DFT results

HfTiN$_{2}$Cl$_{2}$ [No. 11], 2D sheet, 2 layers
functional: revPBE
E$_{vac}$ − E$_{VBM}$: 6.32 eV

YCN(010) slab [No. 12], 9.3 Å film
functional: r2SCAN meta-GGA
electron affinity (EA): 2.36 eV

BiSb$_{3}$Te$_{6}$ [No. 8], neutral vacancy on the tellurium sublattice (site 3 of 6), 30-atom cell
functional: PBE+D3(BJ)
average outward displacement of the defect's nearest neighbors: -0.165 Å
largest displacement of a host atom: 0.387 Å

Ga$_{2}$HfMoO$_{8}$ [No. 8]
functional: GGA-PBEsol
remark: doubtful
hole conductivity effective mass (directional harmonic mean): 3.804 m_e

MgGa$_{2}$O$_{4}$ [No. 141]
functional: mBJ
calculated largest E$_{g}$ near the Fermi energy: 5.210 eV
calculated occupied-unoccupied gap: 5.210 eV

ScTa$_{2}$NbRe$_{2}$ [No. 8]
functional: PET-OMAD-S (machine-learned potential)
Voigt–Reuss–Hill shear modulus: 63.70 GPa
E$_{VRH}$: 172.6 GPa
maximum zone-centre phonon frequency ω$_{max}$ of the modelled cell: 310.6 cm^-1
ΔE$_{mix}$ vs. Cm ScNb$_{3}$Re$_{2}$ and Cm ScTa$_{3}$Re$_{2}$: 7.138 meV/atom

In$_{2}$AlAs$_{2}$Sb(100) slab [No. 44], 4.4 Å film
functional: RPBE
electron affinity (EA): 3.67 eV

PdAuSn$_{8}$(010) slab [No. 21], 5.9 Å film
functional: GGA-PBE
E$_{surf}$: 0.25 J/m^2

Sn$_{2}$SiGe$_{3}$ [No. 156], phosphorus at the germanium position (next to 1 Si and 3 Sn), 1 in 12
functional: r2SCAN+SOC
electronic density of states near the Fermi level (within about 0.4 eV): 0.146 states/eV per atom

SnGe$_{3}$S$_{6}$Se$_{2}$ [No. 166]
functional: DFT-LDA
volumetric mass density: 4.686 g cm⁻³
mean nearest-neighbour (NN) spacing: 2.438 Å
a: 6.961 Å
length of lattice vector c: 17.40 Å
average nearest-neighbor distance around Sn (CN = 6): 2.544 Å
average nearest-neighbor distance around Ge (CN = 6): 2.448 Å

Cd2ZnS2Se [I-4m2], (100) surface, 4.1 Å film
functional: MACE-MPA-0 (machine-learned potential)
E$_{surf}$: 0.24 J/m^2

GeSi$_{6}$ [No. 8], neutral silicon-on-germanium antisite (site 2 of 2), 42-atom cell, Si-rich
functional: PET-OMat-S (machine-learned potential)
energy of formation: -0.02 eV

In$_{3}$GaSbP$_{3}$ [No. 160], neutral antimony-on-gallium antisite, 32-atom cell
functional: r2SCAN meta-GGA
calculated largest E$_{g}$ near the Fermi energy: 0.732 eV
calculated occupied-unoccupied gap: 0.732 eV

vacancy-ordered double perovskite Cs$_{2}$SnI$_{6}$, sulfur at the iodine position, 1 in 24
functional: GGA-PBE
a: 12.00 Å
mean dopant–nearest-neighbour distance: 2.430 Å
relative variation of the volume per atom: -1.151 %

WGeSi [P4/mmm], (110) surface, 4.6 Å film
functional: GGA-PBEsol
E$_{surf}$: 2.07 J/m^2

GaN [No. 119], carbon at the nitrogen position, under -2.4% of biaxial strain in the (001) plane, 1 in 16
functional: GGA-PBEsol
remark: doubtful: the moment doesn't fit the electron count, so bands are partly filled on this k-mesh
total spin moment per cell: 0.500 Bohr magnetons
largest local magnetic moment (spin contribution): 0.103 Bohr magnetons